Simulation summary

At the transition-state theory on HSE06-D3(BJ)//r²SCAN+rVV10 level, trichloro(cyclopentadienyl)hafnium adsorbed on a full inhibitor layer of acetic acid (bound by AcOH + OH* → C2H3O2* + H2O; 3.4 per nm²) on amorphous SiO₂ surface bearing 4.1 OH groups per nm² (1.45 nm² supercell) (remark: not checked against measurements; one patch of a glass that a learned potential made; the slab has a lower form; with estimated vibrations) shows a Arrhenius activation energy of molecular desorption (250 °C) of 0.94 eV, a log10 of the rate constant of molecular desorption in s⁻¹ (150 °C) of 8.4, a log10 of the rate constant of molecular desorption in s⁻¹ (250 °C) of 10.5 and a log10 of the rate constant of molecular desorption in s⁻¹ (350 °C) of 11.9.